DFT results

compound & case & method & remark & (+1/0) charge transition level above the VBM of amorphous La$_2$O$_3$ [eV] \\
\hline
oxygen vacancy (V_O) close to the interface between amorphous La$_2$O$_3$ and amorphous SiO$_2$ & layer: amorphous La$_2$O$_3$, distance from interface 2: 2.9 Å, bonded atoms: 4 La & HISS & one site in one model; the glass itself may hold the carrier; includes a wider rearrangement of the stack; the carrier is trapped on other atoms nearby; not converged with the cell's size; the same calculation in HSE06 missed its lab check & 4.90 \\